Calculated properties

| Formula | Symmetry | System | Functional | Result |
|---|---|---|---|---|
| In5P2As2Sb | Cm | - | MACE-MPA-0 (machine-learned potential) | average volume per atom 29.4 Å³ per atom |
| intermetallic RhCoCuAl3 | Amm2 | (010) surface, 4.1 Å film | HSE06 | WF 4.73 eV |